Calculated properties

When the reaction Hf(MeCp)2Me(OMe) → Hf(MeCp)2(OMe)* + Me* (Hf(MeCp)2Me(OMe) = methoxo(methyl)bis(methylcyclopentadienyl)hafnium) at a full inhibitor layer of butanethiol (bound by BuSH → C4H9S* + ½ H2; 5.7 per nm²), less one molecule per cell, on bare Ru(0001) (1.57 nm² cell) is calculated with rev-vdW-DF2//r2SCAN+rVV10 (remark: not checked against measurements; from a constrained structure, not a true saddle), the apparent activation energy relative to the separated reactants is 2.07 eV, the activation energy from the adsorbed state is 2.75 eV and the E_TS(inhibited) − E_TS(uninhibited), each at its best site is 3.27 eV.

When the reaction [C4H9S]* + Ru(tmm)(CO)3 → [C4H9S]Ru(tmm)(CO)2* + CO (Ru(tmm)(CO)3 = tricarbonyl(trimethylenemethane)ruthenium) at a full inhibitor layer of butanethiol (bound by BuSH → C4H9S* + ½ H2; 5.6 per nm²) on clean TiN(100) (slab cell with a surface area of 1.78 nm²) is calculated with r2SCAN+rVV10 (remark: not checked against measurements; from a constrained structure, not a true saddle; the reference layer relaxed to a lower form), the apparent activation energy relative to the separated reactants is 4.77 eV.

When the reaction O-H* + MoO2Cl2 → O-MoO2Cl* + HCl at a full inhibitor layer of aniline (bound by aniline + OH* → C6H6N* + H2O; 4.2 per nm²), less one molecule per cell, on a-HfO2 slab with 6.7 surface OH per nm² (slab cell with a surface area of 1.19 nm²) is calculated with r2SCAN+rVV10 (remark: not checked against measurements; a higher saddle may lie on the way; one patch of a glass that a learned potential made), the apparent activation energy relative to the separated reactants is -0.03 eV, the activation energy from the adsorbed state is 1.26 eV and the E_TS(inhibited) − E_TS(uninhibited), each at its best site is 1.09 eV.

When the reaction HfCl4 → HfCl3* + Cl* at a full inhibitor layer of aniline (bound by aniline → C6H6N* + H*; 1.4 per nm²), less one molecule per cell, on dried amorphous SiO2 with 1.4 × 10¹⁴ free OH/cm² and strained, exposed surface Si (slab cell with a surface area of 1.45 nm²) is calculated with ωB97M-V//r2SCAN+rVV10 (remark: not checked against measurements; one patch of a glass that a learned potential made; the slab has a lower form), the apparent activation energy relative to the separated reactants is -1.01 eV, the activation energy from the adsorbed state is 0.45 eV, the E_TS(inhibited) − E_TS(uninhibited), each at its best site is 0.06 eV and the reaction energy from the separated reactants to the adsorbed products is -3.32 eV.